SrSi2 (strontium disilicide) (R-3m, rhombohedral) / r²SCAN+D3(BJ) / D(E) averaged from about 0.2 eV below to about 0.2 eV above E_F: 0.164 states/eV per atom / ⟨v_F⟩: 4.237 10⁵ m/s
(001)-oriented Ti3Sn surface (Cmcm, orthorhombic), film thickness 7.0 Å / DFT-PBEsol / D(E) averaged from about 0.2 eV below to about 0.2 eV above E_F: 1.812 states/eV per atom